At the HSE06 level, Y replacing Sc in double perovskite Ca2ScOsO6 (1 in every 4 substituted) (remark: not the ground state) shows an a-axis length of 5.476 angstrom, a lattice parameter b of 5.646 angstrom, a c lattice constant of 9.544 angstrom, an average distance from the impurity site to the 6 nearest atoms of 2.191 angstrom and a relative change in volume per atom of 1.928 %.

According to mBEEF, Co replacing Fe (next to 8 Fe) in Fe3Ir (space group Fm-3m) (1 in every 24 substituted) (remark: doubtful: it includes the strain energy of another functional's geometry) has an energy of substitution of -0.35 eV.

According to PBEsol, stannite Cu2CdGeTe4 has an a-axis length of 6.141 angstrom and a c lattice constant of 11.89 angstrom. When Cu2CdGeTe4 (I-42m) is measured, a = 6.127 Å (tetragonal, X-ray diffraction).

According to TM, a neutral C interstitial in Mg2YSnN (space group P4/mmm) (30-atom cell, from the pure elements) (remark: doubtful: it includes the strain energy of another functional's geometry) has a formation enthalpy of 2.35 eV.

According to r2SCAN, C replacing N (site 2 of 2) in Ga6N2PAs3 (space group P1) (1 in every 4 substituted) has an energy of substitution of 1.52 eV.

At the HSE06 level, AgCu2Al4(100) (space group I4mm) (4.1 Å slab) (remark: doubtful: the cell's symmetry or starting geometry may have kept it from a lower structure) shows a work function φ of 4.18 eV.

According to PBEsol, Pb replacing Mg in MgSc4Ag2Zn (space group R-3m) (1 in every 4 substituted) has an energy of substitution of -1.05 eV.

At the r2SCAN level, a neutral Zn vacancy in Ni5ZnAl2 (space group Cmmm) (supercell size: 32 atoms) shows a mean radial displacement of the defect's first coordination shell (positive outward) of -0.056 angstrom and a maximum displacement of a host atom from its unrelaxed position of 0.099 angstrom.

According to r2SCAN+D3(BJ)-ATM, a neutral Se vacancy (site 2 of 4) in TaPt3Se8 (space group P-3m1) (36-site supercell, all Δμ = 0 relative to the elemental phases) has a formation enthalpy of 1.99 eV.

According to PBEsol, a neutral Nb-on-Li antisite (site 1 of 3) in Li5NbO5 (space group C2/c) (44-site supercell, all Δμ = 0 relative to the elemental phases) has a formation enthalpy of 3.61 eV.

According to r2SCAN, In2MnZr2Se6(010) (space group C2/m) (11.3 Å slab) has a maximum local spin moment of 4.358 μ_B.

According to r2SCAN, SnGe3Si9C (space group Cm) has a volume per atom of 19.8 Å³ per atom.

At the PBEsol level, tetragonal CePdAl3(100) (6.4 Å slab) shows a work function φ of 4.04 eV.

At the WC level, a neutral Ag-on-Rh antisite (site 2 of 3) in Sr2Rh4AgSn3 (space group P-4m2) (30-atom cell, from the pure elements) (remark: doubtful: it includes the strain energy of another functional's geometry) shows a formation enthalpy of 0.92 eV.

At the r2SCAN level, a neutral Hg vacancy in Ag2HgGeS2Te2 (space group Fmm2) (32-atom cell) shows a DOS near E_F (about ±0.4 eV) of 0.301 states/eV per atom.

At the LDA level, a neutral Y vacancy (next to 1 C, 1 N and 4 O) in Y4CNO2 (space group I4/mmm) (32-atom cell, from the pure elements) (remark: doubtful: it includes the strain energy of another functional's geometry) shows a formation enthalpy of 3.51 eV.